DFT results

At the r2SCAN+rVV10 level, Mo₂TeSe₃ (space group P2₁/m, no. 11) shows a net spin moment of 0.00 μB per atom. According to r2SCAN+rVV10, HfZr₂N (space group Cmc2₁, no. 36) has a ΔEf of -1.07 eV atom⁻¹. At the r2SCAN level, a Ti₄C₃N(011̄8) slab (space group R3̄m, no. 166) shows an Ead of H using r²SCAN of -0.337 eV. According to r2SCAN, TaCuAl (space group Amm2, no. 38) has a net spin moment of 0.00 μB per atom.